DFT results

Q: What does transition-state theory on rev-vdW-DF2//r²SCAN+rVV10 give for the reaction SiH2Cl2(g) → SiH2Cl* + Cl* (dissociative adsorption) at the two atoms of the upper terrace's last dimer (bare Si and bare Si) on 2×1-reconstructed Si(001) with rebonded SB steps, otherwise H-terminated (4.73 nm² cell) (remark: r2SCAN+rVV10 missed its lab check on barriers)?
A: The log10 of the reaction rate per free site in s⁻¹ from the gas at 1 Torr and 400 °C is 2.3, the log10 of the reaction rate per free site in s⁻¹ from the gas at 1 Torr and 600 °C is 2.1, the log10 of the reaction rate per free site in s⁻¹ from the gas at 1 Torr and 800 °C is 2.0, the log10 of the reaction rate per free site in s⁻¹ from the gas at 1 Torr and 1000 °C is 2.0, the common logarithm of the rate constant in s⁻¹ for the adsorbed reactant to cross the barrier at 400 °C is 10.9 and the common logarithm of the rate constant in s⁻¹ for the adsorbed reactant to cross the barrier at 600 °C is 11.1.

Task: estimate the rev-vdW-DF2 result for CH3NHCHCH2* → CH3NHCCH2* + H* on Co(0001) (remark: this method missed its lab check).
Answer: ETS − EIS, with the adsorbed reactant as initial state 0.49 eV and ETS relative to the gas-phase reactant -1.02 eV

Task: estimate the ωB97X-D3(BJ) result for the gas-phase protolysis TiI4 + CH3CH(CH3)OH → Ti(CH3CH(CH3)O)I3 + HI.
Answer: R_Ti–I (reacting bond in reactant 1) 2.49 Å, Ti–I Mayer bond order in the first reactant (reacting bond) 1.33, Hirshfeld atomic charge on titanium in reactant 1 0.17 e, internuclear distance of the reacting H–O bond in the second reactant 0.96 Å and Mayer bond index for the H-O bond that reacts in the second reactant 0.98

Task: estimate the transition-state theory on optB88-vdW//r²SCAN+rVV10 result for the reaction [C6H6N]* + MoO2Cl2 → Cl* + [C6H6N]MoO2Cl at a full inhibitor layer of aniline (bound by aniline + OH* → C6H6N* + H2O; 2.7 per nm²), less one molecule per cell, on amorphous TiO2 with 4.1 OH per nm² (1.46 nm² cell, gas at 10 Pa) (remark: not checked against measurements; a higher saddle may lie on the way; an unconfirmed saddle; one patch of a glass that a learned potential made; the separated products may be too high; with estimated vibrations).
Answer: log10 of the site-normalized net reaction rate in s⁻¹ at 250 °C, with competing channels neglected 4.2, log10 of the site-normalized net reaction rate in s⁻¹ at 400 °C, with competing channels neglected 4.1 and log10 of the site-normalized net reaction rate in s⁻¹ at 550 °C, with competing channels neglected 3.7

Task: estimate the rev-vdW-DF2 result for the decomposition of chemisorbed or physisorbed AlCl3 to surface-bound AlCl2 and Cl on Al/Ni-terminated NiAl(110).
Answer: stretched Al-Cl bond length in the TS geometry (bond breaking) 2.91 Å, magnitude of the imaginary vibrational wavenumber at the saddle point, slab kept rigid 10 cm⁻¹, transition-state net Bader charge of the adsorbate -0.41 e and change in forward activation energy on including zero-point energy -0.02 eV

Q: What does r2SCAN give for an In atom (neighbours O at 2.00, 2.13 and 2.15 Å; H at 1.73 Å; nearest metal Zn at 3.29 Å; 1.73 Å from the defect) at an O vacancy holding one H (charge -1; as H on metal; the missing O was bonded to 3 In and 1 Zn; nearest metals Zn at 1.5 Å, Zn at 1.7 Å, Zn at 1.8 Å, Zn at 2.4 Å and Zn at 3.2 Å) in amorphous InGaZnO4 (remark: not checked against measurements; a learned potential made the glass; metals trap two of the electrons, and in HSE06 such forms are almost never as stable as charge +1; includes a lasting rearrangement of the glass; without the cell's charged background, about 0.2 eV higher per unit of positive charge; with the core hole its sign may differ)?
A: The In 1s XPS binding energy shift (initial-state approximation) referenced to the mean of all In sites in the defect-free film is 0.01 eV and the In 1s binding energy shift without final-state effects, relative to the same atom in the absence of the defect is 0.09 eV.

Q: What does PBEsol with a finer k-mesh on r²SCAN+rVV10 geometries give for (111)-oriented polar orthorhombic Hf0.5Zr0.5O2 (space group Pca2_1) between short-circuited (0001)-oriented ruthenium electrodes (6 cation planes thick, ordered alloy, hcp Ru strained to fit the film, abrupt single-domain model, polarization counted from cubic fluorite, with 1/4 O added for each outermost cation at its top interface) (remark: not checked against measurements)?
A: The energy difference between polarization states (up minus down) is -0.32 J/m^2.

Task: estimate the rev-vdW-DF2 result for CCHCHCC(CHC)CHO on the (10-15) surface of ruthenium.
Answer: smallest bond length between C of the adsorbate and Ru of the surface 2.00 Å, smallest bond length between O of the adsorbate and Ru of the surface 2.03 Å, r_max(C–C), adsorbate-internal bonds 1.49 Å and carbon–oxygen bond length in the adsorbate 1.34 Å

Task: estimate the r²SCAN+rVV10 result for P substituting for Al at the coincidence interface of Al3Sc(111) with two sheets of graphene (one solute atom per 0.87 nm², matched at 3:16 surface cells, rotated by 30°, graphene strained by 1.8% and 1.8%) (remark: the same calculation in r2SCAN missed its lab check; an idealized interface, with no sites tried inside the graphene).
Answer: change in ideal work of separation per segregant atom, Rice-Wang thermodynamic model, segregant on the Al3Sc fracture surface (negative if embrittling) 0.02 eV and change in work of separation per unit area, solute on the Al3Sc fracture surface 0.00 J/m^2

Q: What does rev-vdW-DF2 give for CH3C(O)O adsorbed on Ir(111) precovered with 9.7 O per nm² (1.03 nm² cell) (remark: the layer rearranges into a higher form than its reference, and a lower one may exist; the search may have missed a lower arrangement of the layer)?
A: The smallest bond length between O of the adsorbate and Ir of the surface is 2.10 Å, the longest C–H bond in the adsorbed species is 1.10 Å, the r(C–C) within the adsorbate is 1.50 Å and the carbon–oxygen bond length in the adsorbate is 1.28 Å.

Q: What does PBE0-D3(BJ)//ωB97X-D3(BJ) give for electron-impact ion-pair formation from gas-phase RuCl2(CO)3 giving RuCl(CO)3⁺ and Cl⁻ (remark: not checked against measurements)?
A: The 0 K thermochemical threshold energy is 7.49 eV.

Q: What does optB88-vdW//rev-vdW-DF2 give for CH2CHCH2O on the (111) surface of rhodium (remark: the same calculation in rev-vdW-DF2 missed its lab check)?
A: The formation energy taking CH4(g), H2O(g) and H2(g) as reference states is 2.57 eV.

Task: estimate the RPBE//rev-vdW-DF2 result for Cu(CH3C(O)CHC(CH2)O) adsorbed on Al-terminated θ-CuAl2(001) (remark: the same calculation in rev-vdW-DF2 missed its lab check).
Answer: reaction energy to form it from solid copper and gaseous CH4, H2O and H2 5.56 eV

Q: What does ωB97M-V/SMD//B3LYP-D4 give for the cleavage of the Si–H bond in the SiGe cluster model Si(GeH3)(OH)2-H by aqueous F⁻ (3 further explicit waters, etchant at 1 mol/L, associative path) (remark: this method missed its lab check; the change with temperature is unreliable)?
A: The ΔG‡(80 °C, largest rise from reactants or any earlier minimum) is 80.3 kJ/mol and the log10 of the pseudo-first-order Eyring rate constant per bond in s⁻¹ at 80 °C and 1 mol/L etchant is 1.0.

Task: estimate the transition-state theory on r²SCAN+rVV10 result for the reaction C6H4N3* + H2 → benzotriazole + H* at a full inhibitor layer of benzotriazole (bound by benzotriazole + OH* → C6H4N3* + H2O; 2.1 per nm²) on amorphous SiO2 with 4.1 OH per nm² (1.45 nm² cell, gas at 10 Pa) (remark: this method missed its lab check on layers' densities and losses; one patch of a glass that a learned potential made; the slab has a lower form).
Answer: log10 of the site-normalized net reaction rate in s⁻¹ at 150 °C, with competing channels neglected -16.0, log10 of the site-normalized net reaction rate in s⁻¹ at 250 °C, with competing channels neglected -12.5, log10 of the site-normalized net reaction rate in s⁻¹ at 350 °C, with competing channels neglected -10.1 and log10 of the site-normalized net reaction rate in s⁻¹ at 450 °C, with competing channels neglected -8.4

Task: estimate the PBEsol result for the A step (close-packed, with a square microfacet) on the (111) surface of Al3Sc (L12 structure, unreconstructed, one layer high, from the vicinal (223) surface with terraces 11.6 Å wide, lowest-energy edge termination in PBEsol at midway chemical potentials, whose least coordinated atom is Sc with 7 neighbours, with 0.33 more Sc atoms per period than the crystal and its terraces would have, for the Al atom with 7 neighbours within 3.46 Å).
Answer: outward displacement from the bulk position normal to the vicinal surface 0.00 Å and mean signed deviation of bond lengths from their bulk values -1.6 %